crystal & functional & remark & Mo-C separation at the saddle point for the dissociating bond [Å] & transition-state imaginary-mode wavenumber with immobile slab atoms, sign dropped [1/cm] & net adsorbate charge at the transition state from Bader analysis [e] & zero-point energy correction to the forward activation energy [eV] \\
\hline
reaction MoHCp(CO)3* → MoHCp(CO)2* + CO* on Mo(110) & rev-vdW-DF2 & it probably has a faster way to split & 2.45 & 108 & -2.81 & 0.00 \\